Simulation summary

scheelite-type LiScF4 (112) surface | DFT-r2SCAN | ionization potential (IP): 9.22 eV
Sr2BN2Cl (100) surface (Pnma, no. 62) | DFT-r2SCAN | ionization potential (IP): 4.22 eV